Calculated properties

| Compound | Space group | System | Method | Remark | Result |
|---|---|---|---|---|---|
| Sc<sub>4</sub>Ir<sub>3</sub>Ag | P4/mmm | neutral V<sub>Ag</sub> center, 32-atom cell, chemical potentials of the pure elements | OFR2 | doubtful: it includes the strain energy of another functional's geometry | formation energy E<sub>f</sub> 1.2 eV |
| HfTi<sub>2</sub>GeO<sub>8</sub> (010) surface | Immm | t<sub>film</sub> = 9.7 Å | HISS | - | electron affinity 5.2 eV |